| formula | system | method | remark | barrier to permeation (highest point of the easiest path through the glass, relative to the free gas) [eV] | barrier to diffusion (highest point of the easiest path through the glass, relative to the lowest site) [eV] |
|---|---|---|---|---|---|
| reduced-density amorphous SiO2 | one Ar atom, at the bottleneck of one simulation cell, within a ring of 9 Si and 9 O, centered 2.61 Å from the nearest atom of the unperturbed glass, shortest contact Ar···O 2.83 Å | PBE0-D3(BJ) on r²SCAN+rVV10 geometries | not checked against measurements; the glass is a bond-switching model | 0.10 | 0.32 |